Calculated properties

According to HSE06, triclinic SnAu2BaSeS3 [P1] has a mean interatomic distance between selenium and its 2 nearest neighbouring atoms of 2.492 Å. At the HSE06 level, monoclinic CdK2GeSeS3 [Cm] shows a mean interatomic distance between selenium and its 2 nearest neighbouring atoms of 2.536 Å and a mean interatomic distance between sulfur and its 2 nearest neighbouring atoms of 2.411 Å. According to rev-vdW-DF2, SbNSe [P21/c] has a mean interatomic distance between selenium and its 2 nearest neighbouring atoms of 2.643 Å. At the HSE06+D3 level, Bi2Te3SeCl8 [P1] shows a mean interatomic distance between selenium and its 2 nearest neighbouring atoms of 2.485 Å.